Calculated properties

We ran r2SCAN+SOC on a sulfur dopant on a boron site in BaIrRhB2 in I-4m2 (1-in-10 replacement) and found that its D(E) averaged from about 0.4 eV below to about 0.4 eV above EF is 0.299 states/eV per atom.
When Ag substituting for Ni in Ni3In in P63/mmc (16.7% Ag) is calculated with DFT-PBEsol (remark: doubtful), the D(E) averaged from about 0.4 eV below to about 0.4 eV above EF is 1.021 states/eV per atom and the net spin magnetic moment per cell is 0.000 μB.
We ran DFT-r2SCAN on a neutral gallium-on-indium antisite defect in Ti2Pd2InGa in P-6m2 (simulation box of 36 atoms) and found that its D(E) averaged from about 0.4 eV below to about 0.4 eV above EF is 0.689 states/eV per atom.
We ran HSEsol on an iodine dopant on a tellurium site (site 3 of 3) in Sc5GeTe5 in P-1 (1-in-15 replacement) and found that its D(E) averaged from about 0.4 eV below to about 0.4 eV above EF is 0.293 states/eV per atom.
When Ta2NbN3 in P6_3/mmc is calculated with DFT-HSE06, the D(E) averaged from about 0.4 eV below to about 0.4 eV above EF is 0.200 states/eV per atom.
When GdPd2Si2 in Fmmm is calculated with DFT-r2SCAN, the D(E) averaged from about 0.4 eV below to about 0.4 eV above EF is 0.473 states/eV per atom, the spin polarization P close to the Fermi level is -7.36 %, the arithmetic mean of the Voigt and Reuss shear moduli is 60.38 GPa, the isotropic Young's modulus in the Voigt–Reuss–Hill (VRH) scheme is 158.2 GPa, the largest local magnetic moment (spin contribution) is 7.117 μB and the Hill-averaged Poisson ratio is 0.310.
We ran vdW-DF-C09 on a chlorine dopant on a selenium site (next to 4 Ca and 2 Y) in Ca4YSe5 in I4/m (1-in-15 replacement) and found that its D(E) averaged from about 0.4 eV below to about 0.4 eV above EF is 0.288 states/eV per atom.
We ran DFT-PBEsol on an aluminum dopant on a cobalt site (next to 8 Co and 4 Ir) in Ir3Co5 in I4/mmm (1-in-20 replacement) and found that its D(E) averaged from about 0.4 eV below to about 0.4 eV above EF is 1.337 states/eV per atom, its spin polarization P close to the Fermi level is -11.72 %, its net spin magnetic moment per cell is 24.59 μB and its largest local magnetic moment (spin contribution) is 1.847 μB.
We ran DFT-r2SCAN on a gold dopant on a palladium site in PdNiGe in P4/nmm (12.5% Au substitution) and found that its D(E) averaged from about 0.4 eV below to about 0.4 eV above EF is 0.294 states/eV per atom.
When Zr3RhCu2Al3 in P31m is calculated with DFT-HSE06, the D(E) averaged from about 0.4 eV below to about 0.4 eV above EF is 0.602 states/eV per atom.
When a titanium dopant on a hafnium site in HfPtNiZn in F-43m (25% Ti substitution) is calculated with DFT (LDA), the D(E) averaged from about 0.4 eV below to about 0.4 eV above EF is 0.604 states/eV per atom.
We ran DFT-r2SCAN on YPtSi in Pnma and found that its D(E) averaged from about 0.4 eV below to about 0.4 eV above EF is 0.369 states/eV per atom.
When S substituting for N in Hf4ZnSnN2 in P-6m2 (1 in 8) is calculated with DFT-PBEsol, the D(E) averaged from about 0.4 eV below to about 0.4 eV above EF is 0.375 states/eV per atom.
When a neutral aluminum-on-nickel antisite defect in Pt3NiAl5 in P3m1 (simulation box of 36 atoms) is calculated with DFT-r2SCAN, the D(E) averaged from about 0.4 eV below to about 0.4 eV above EF is 0.444 states/eV per atom.
We ran DFT-PBEsol on Hg substituting for Ga in Hf2Zn2Ga in P4/mbm (1 in 6) and found that its D(E) averaged from about 0.4 eV below to about 0.4 eV above EF is 0.451 states/eV per atom.
We ran optPBE-vdW on a neutral missing calcium atom in Ca2AgCu4As3 in P-4m2 (simulation box of 30 atoms) and found that its D(E) averaged from about 0.4 eV below to about 0.4 eV above EF is 0.304 states/eV per atom.
When a neutral phosphorus-on-copper antisite defect (7-fold site) in La2Cu6P3 in P31m (simulation box of 33 atoms) is calculated with DFT-PBEsol, the D(E) averaged from about 0.4 eV below to about 0.4 eV above EF is 0.346 states/eV per atom.
We ran HSE03 on Ni substituting for Pt (next to 4 Mo and 8 Pt) in MoPt3 in Pmmm (8.33% Ni) (remark: doubtful: the cells may differ in a second way, such as a distortion that only some of them made, so their differences needn't come from the stated change) and found that its D(E) averaged from about 0.4 eV below to about 0.4 eV above EF is 0.611 states/eV per atom.
When a neutral missing niobium atom (next to 14 Nb) in Nb5Au2 in I4/mmm (simulation box of 35 atoms) is calculated with DFT-PBEsol, the D(E) averaged from about 0.4 eV below to about 0.4 eV above EF is 0.955 states/eV per atom.
We ran DFT-r2SCAN on a cesium dopant on a barium site in Ba4SrB3N6 in Im-3m (1-in-8 replacement) and found that its D(E) averaged from about 0.4 eV below to about 0.4 eV above EF is 0.404 states/eV per atom.
When Y2Au in Pnma is calculated with r2SCAN-L, the D(E) averaged from about 0.4 eV below to about 0.4 eV above EF is 0.850 states/eV per atom.
When LaNi2Al3 in P6/mmm is calculated with OFR2, the D(E) averaged from about 0.4 eV below to about 0.4 eV above EF is 0.648 states/eV per atom.
When a nitrogen dopant on an oxygen site in Ca4PtBiO in I4mm (1-in-5 replacement) is calculated with optB88-vdW, the D(E) averaged from about 0.4 eV below to about 0.4 eV above EF is 0.321 states/eV per atom.
We ran optB88-vdW on a platinum dopant on a cobalt site in Zr2Co3Al in P6_3/mmc (5.56% Pt substitution) (remark: doubtful: the average over energy may be far from the value at the Fermi level itself, and can even change the other way) and found that its D(E) averaged from about 0.4 eV below to about 0.4 eV above EF is 0.955 states/eV per atom.